DFT results

According to MACE-MPA-0 (machine-learned potential), BeCuGaSe3 (Cc) (+1% biaxial strain in the (001) plane, other dimensions held) has an energy relative to the unstrained cell of 2.005 meV/atom and a mean in-plane stress, positive in tension of 1.507 GPa.